Formula	Case	Theory	Remark	Result
GeHF₂⁻ + H dissociation channel of electron attachment to an isolated GeH₂F₂ molecule	-	B2GP-PLYP-D3(BJ)//ωB97X-D3(BJ)	not checked against measurements	thermochemical threshold at 0 K 0.92 eV
non-crystalline TiO₂ with 4.1 surface OH groups per square nanometer	TiCl4 adsorbed on a full inhibitor layer of aniline (bound by aniline + OH* → C6H6N* + H2O; 2.7 per nm²), less one molecule per cell,, supercell area of 1.46 nm²	r2SCAN+rVV10	one patch of a glass that a learned potential made	closest approach of the molecule's Cl to any surface Ti atom 2.56 angstrom; shortest distance from the molecule's Ti to an inhibitor's N 2.18 angstrom; closest approach of the molecule's Ti to any surface O atom 2.03 angstrom; precursor Ti height above the top non-hydrogen atom of the undisturbed layer -2.6 angstrom; Q_Bader(adsorbate) -0.19 e